Calculated properties

When Cu2HgSiTe3S (space group Cm) is calculated with r2SCAN, the r2SCAN electronic dielectric constant is 12.27.

When Nb3Se2 (space group #139) is calculated with vdW-DF-cx, the total magnetic moment per atom is 0.00 μB/atom.